DFT results

Formula & Space group & Functional & Result \\
\hline
orthorhombic Nb12AuAl3 & #47 & DFT-r2SCAN & (ρλ)_max (worst transport axis) 15.2 ×10⁻¹⁶ Ω m² \\
monoclinic La6SnSb2Te3 & #12 & r2SCAN+rVV10 & (ρλ)_max (worst transport axis) 31.0 ×10⁻¹⁶ Ω m² \\
orthorhombic Sr3In3Al2 & #63 & DFT-r2SCAN & (ρλ)_max (worst transport axis) 87.8 ×10⁻¹⁶ Ω m² \\
Mg3HfIr4 & P4/mmm & DFT-r2SCAN & (ρλ)_max (worst transport axis) 11.3 ×10⁻¹⁶ Ω m² \\
tetragonal Zr3Ir2Zn & #123 & DFT-r2SCAN & (ρλ)_max (worst transport axis) 22.5 ×10⁻¹⁶ Ω m² \\
orthorhombic Mg2Ag2Ga & #36 & DFT-r2SCAN & (ρλ)_max (worst transport axis) 21.9 ×10⁻¹⁶ Ω m² \\
trigonal Ti3MnC2As2 & #156 & DFT-r2SCAN & (ρλ)_max (worst transport axis) 18.1 ×10⁻¹⁶ Ω m²; spin polarization of the current -5 % \\
orthorhombic CaRu2Al10 & #63 & DFT-r2SCAN & (ρλ)_max (worst transport axis) 41.4 ×10⁻¹⁶ Ω m² \\
orthorhombic CuPd2PtO6 & #65 & r2SCAN+U & (ρλ)_max (worst transport axis) 240 ×10⁻¹⁶ Ω m²; spin polarization of the current -29 % \\
rhombohedral LaYTe2 & #160 & r2SCAN+rVV10 & (ρλ)_max (worst transport axis) 58.6 ×10⁻¹⁶ Ω m² \\
trigonal AgCuGeF6 & #163 & DFT-r2SCAN & (ρλ)_max (worst transport axis) 598 ×10⁻¹⁶ Ω m² \\
Ta3V8Al & R3m & DFT-r2SCAN & (ρλ)_max (worst transport axis) 18.0 ×10⁻¹⁶ Ω m² \\